| Crystal | Space group | Functional | Remark | Mixing enthalpy with respect to I-42m K3VO8 and I-42m Na3VO8 [meV/atom] |
|---|---|---|---|---|
| K2NaVO8 | I-42m | DFT-PBEsol | doubtful: the cell and its end members may not have kept one structure | 23.30 |